Simulation summary

r²SCAN on r²SCAN+rVV10 geometries predicts that a C atom (in a molecule with no bond to the surface; bonded to 3 H and C; 0.5 Å below the adsorbate-free surface's top heavy atom) of intact adsorbed Hf(MeCp)2Me(OMe) on (101) surface of α-cristobalite SiO2 bearing 2.4 trimethylsiloxy and 2.4 OH groups per square nanometer (surface coverage 0.61 nm⁻²) (remark: one of several forms of this termination) has an initial-state Bader charge of C (no core hole) of 0.03 e, a final-state partial charge on C from Bader analysis, including the charge of the core hole of -1.12 e and an adsorbate Bader electron gain in the core-hole state (overstates charge transfer) of 0.04.
r²SCAN on r²SCAN+rVV10 geometries gives a C atom (in C2H3O2; bonded to 3 H and C) of reacted acetic acid (split into C2H3O2 (on Ta) and H (on O)) on amorphous Ta2O5 with 4.7 OH groups/nm² (surface coverage 0.79 nm⁻²) (remark: one small patch, and a learned potential made the glass; the surface is metastable, as it has a lower form; other products may be lower) an initial-state Bader charge of C (no core hole) of -0.04 e, a final-state partial charge on C from Bader analysis, including the charge of the core hole of -1.11 e and an adsorbate Bader electron gain in the core-hole state (overstates charge transfer) of 0.14.
r²SCAN on r²SCAN+rVV10 geometries gives a C atom (in CH3; bonded to 3 H, and to 3 Ta of the surface) of reacted Pt(MeCp)Me3 (split into C8H13Pt (on Ta) and CH3 (on Ta)) on bare Ta(110) (coverage 0.81 per nm²) (remark: other products may be lower) an initial-state Bader charge of C (no core hole) of -0.70 e, a final-state partial charge on C from Bader analysis, including the charge of the core hole of -1.37 e and an adsorbate Bader electron gain in the core-hole state (overstates charge transfer) of 0.62.
r²SCAN on r²SCAN+rVV10 geometries predicts that a C atom (bonded to H and 2 C, and to Ir of the surface; C-C 1.44 to 1.48 Å, C-surface Ir 2.21 Å) of intact adsorbed (1,3-cyclohexadiene)(methylcyclopentadienyl)iridium on bare Ir(111) (coverage 0.98 per nm²) (remark: partly dissociated, with a bond stretched by over 18%) has an initial-state Bader charge of C (no core hole) of -0.14 e, a final-state partial charge on C from Bader analysis, including the charge of the core hole of -1.15 e and an adsorbate Bader electron gain in the core-hole state (overstates charge transfer) of 0.90.
DFT (r2SCAN) predicts that a copper substitutional on silicon (CuSi) in 4H-SiC (space group P63mc, #186) (4H polytype, charge -3, on the Si site with 4 C at 1.89 to 1.90 Å, atom: C with 3 Si at 1.80 Å and 1 Cu at 2.04 Å, 2.0 Å from the defect) has a ground-state partial charge on carbon from Bader analysis of -2.64 e and a defect-induced change in the Bader charge on carbon of 0.13 e.
r²SCAN on r²SCAN+rVV10 geometries gives a C atom (bonded to H, N and C; one of 2 alike) of intact adsorbed pyridine on hydroxylated α-Al2O3(0001), with 5.1 terminal OH and 5.1 bridging OH per nm² (coverage 0.73 per nm²) (remark: a bond of the surface opens) an initial-state Bader charge of C (no core hole) of 0.44 e, a final-state partial charge on C from Bader analysis, including the charge of the core hole of -0.70 e and an adsorbate Bader electron gain in the core-hole state (overstates charge transfer) of 0.13.
r²SCAN on r²SCAN+rVV10 geometries predicts that a C atom (in C11H10Co2O5; bonded to O and Co, and to 3 W of the surface; one of 3 alike) of the adsorbed product of the step CCTBA → CO* + C11H10Co2O5* (CCTBA dissociates at its Co-C bond) on clean W(110) (surface coverage 0.88 nm⁻²) (remark: the product may have lower forms) has an initial-state Bader charge of C (no core hole) of 0.13 e, a final-state partial charge on C from Bader analysis, including the charge of the core hole of -0.51 e, an adsorbate Bader electron gain in the core-hole state (overstates charge transfer) of 1.07 and an initial-state C 1s CLS range over like atoms (max − min) of 0.42 eV.
r²SCAN on r²SCAN+rVV10 geometries predicts that a C atom (bonded to 3 H and C) of intact adsorbed RuCpEt(CO)2 on surface-hydroxylated m-ZrO2(-111) (4.5 OH_br/nm²) (surface coverage 0.75 nm⁻²) has an initial-state Bader charge of C (no core hole) of 0.03 e, a final-state partial charge on C from Bader analysis, including the charge of the core hole of -1.06 e and an adsorbate Bader electron gain in the core-hole state (overstates charge transfer) of 0.06.
r²SCAN on r²SCAN+rVV10 geometries gives a C atom (in CF; bonded to F, and to 3 Co of the surface) of reacted CF2 (split into CF (on Co) and F (on Co)) on clean Co(0001) (surface coverage 1.19 nm⁻²) (remark: other products may be lower) an initial-state Bader charge of C (no core hole) of 0.14 e, a final-state partial charge on C from Bader analysis, including the charge of the core hole of -0.41 e, a site-resolved C spin moment in the electronic ground state of -0.12 μ_B, a spin magnetic moment localised on the carbon site with the core-level vacancy present of 0.14 μ_B and an adsorbate Bader electron gain in the core-hole state (overstates charge transfer) of 1.28.
r²SCAN on r²SCAN+rVV10 geometries gives a C atom (in CH3; bonded to 3 H, and to 3 Ta of the surface) of reacted SiMe3Cl (split into C2H6Si (on Ta), CH3 (on Ta) and Cl (on Ta)) on bare θ-TaN(0001), ending in Ta (surface coverage 1.12 nm⁻²) (remark: the surface is metastable, as it has a lower form; other products may be lower) an initial-state Bader charge of C (no core hole) of -0.75 e, a final-state partial charge on C from Bader analysis, including the charge of the core hole of -1.34 e and an adsorbate Bader electron gain in the core-hole state (overstates charge transfer) of 0.66.
DFT (r2SCAN) predicts that an arsenic–carbon defect pair (AsGa–CAs) in GaAs (gallium arsenide) (charge +1, atom: C with 1 As at 2.01 Å and 3 Ga at 2.12 Å, part of the defect) has a ground-state partial charge on carbon from Bader analysis of -1.12 e.
r²SCAN on r²SCAN+rVV10 geometries predicts that a C atom (bonded to H, 2 C and Hf, and to Ru of the surface) of intact adsorbed HfCp2Cl2 on clean Ru(0001) (surface coverage 0.99 nm⁻²) (remark: partly dissociated, with a bond stretched by over 18%) has an initial-state Bader charge of C (no core hole) of -0.19 e, a final-state partial charge on C from Bader analysis, including the charge of the core hole of -1.08 e and an adsorbate Bader electron gain in the core-hole state (overstates charge transfer) of 0.93.
r²SCAN on r²SCAN+rVV10 geometries predicts that a C atom (in C2H8AlN2; bonded to 3 H and C) of the adsorbed product of the step N-AlEt2* + N2H4 → N-AlEt(NHNH2)* + C2H6 (earlier: AlEt3 monomer binds at N-H and loses Et as C2H6) on (10-10) surface of AlN with one NH2 group bound to each outermost aluminum atom and one hydrogen atom to each outermost nitrogen atom (surface coverage 1.08 nm⁻²) (remark: the product may have lower forms) has an initial-state Bader charge of C (no core hole) of 0.07 e, a final-state partial charge on C from Bader analysis, including the charge of the core hole of -1.07 e and an adsorbate Bader electron gain in the core-hole state (overstates charge transfer) of 0.11.
r²SCAN on r²SCAN+rVV10 geometries gives a C atom (in C10H24N3W; bonded to 3 H and C; 2.3 Å above the adsorbate-free surface's top heavy atom; one of 3 alike) of the adsorbed product of the step O-H* + W(NtBu)2(NMe2)2 → O-W(NtBu)2(NMe2)* + HNMe2 on hydroxylated m-HfO2(-111) slab with 2.3 singly coordinated and 2.3 bridge-bonded OH groups per nm² of surface (surface coverage 0.76 nm⁻²) (remark: the product may have lower forms) an initial-state Bader charge of C (no core hole) of 0.05 e, a final-state partial charge on C from Bader analysis, including the charge of the core hole of -1.11 e, an adsorbate Bader electron gain in the core-hole state (overstates charge transfer) of 0.15 and an initial-state C 1s CLS range over like atoms (max − min) of 0.10 eV.
r²SCAN on r²SCAN+rVV10 geometries predicts that a C atom (in C2H6In; bonded to 3 H and In; C-In 2.23 Å) of reacted InMe3 (split into C2H6In (on In and P) and CH3 (on P)) on clean InP(110) surface (surface coverage 0.68 nm⁻²) (remark: other products may be lower) has an initial-state Bader charge of C (no core hole) of -0.34 e, a final-state partial charge on C from Bader analysis, including the charge of the core hole of -1.22 e and an adsorbate Bader electron gain in the core-hole state (overstates charge transfer) of 0.33.